Calculated properties

| Formula | Symmetry | System | Functional | Calculated widest DOS gap near the Fermi level E_F [eV] | Calculated energy separation between the highest filled and lowest empty states [eV] |
|---|---|---|---|---|---|
| ZnMn2SnO6 | R3, rhombohedral | point defect N_O (3-fold site), 1 of 24 replaced | GGA-PBEsol | 0.216 | 0.000 |
| MgTl2SnS4 | I-42m, tetragonal | point defect Ti_Sn, 1 of 4 replaced | r²SCAN | 1.374 | 1.374 |